DFT results

We ran ωB97X-D3(BJ) on gaseous WOF4(AsH3)⁻ (doublet, anion of: (arsine)tetrafluorooxotungsten) and found that its smallest F-W-F angle is 86 degrees, its largest F-W-F angle is 149 degrees, its smallest F-W-O angle is 105 degrees and its largest F-W-O angle is 106 degrees.
When gaseous WOF4(AsH3) (name: (arsine)tetrafluorooxotungsten) is calculated with ωB97X-D3(BJ), the smallest F-W-F angle is 88 degrees, the largest F-W-F angle is 157 degrees and the F-W-O angle is 101 degrees.